Computed values

Ag7AsHgO8STe2 (P21) (compare: mixture) was studied in BEEF-vdW (remark: relaxed again to a volume 8% larger than its try's), where its formation energy calculated with the BEEF-vdW functional equals -0.592 eV atom⁻¹, its BEEF-vdW ensemble spread in E_form equals 0.091 eV atom⁻¹, its ensemble uncertainty of the reaction energy for formation from the competing phases equals 51 meV per atom and its fraction of ensemble samples in which its formation from the competing phases is energetically favourable equals 8 %.
Nb3C2HS (P-3m1) (compare: mixture) was studied in BEEF-vdW, where its formation energy calculated with the BEEF-vdW functional equals -0.573 eV atom⁻¹, its BEEF-vdW ensemble spread in E_form equals 0.141 eV atom⁻¹, its ensemble uncertainty of the reaction energy for formation from the competing phases equals 16 meV per atom and its fraction of ensemble samples in which its formation from the competing phases is energetically favourable equals 0.00 %.